DFT results

an O vacancy with added Se near the interface of amorphous SiO2 on amorphous InGaZnO4, 0.8 Å into the amorphous InGaZnO4 from interface 1 by HISS (remark: one site in one model; a lower structure may be missing; includes a wider rearrangement of the stack; not checked against measurements) => passivation reaction energy (negative if exothermic) exchanging atoms with trigonal Se (Fermi level at mid-gap of amorphous InGaZnO4) 0.84 eV, H$_{2}$Se passivation energy with H$_{2}$ as by-product, negative when exothermic, Fermi level mid-gap in amorphous InGaZnO$_{4}$ 0.87 eV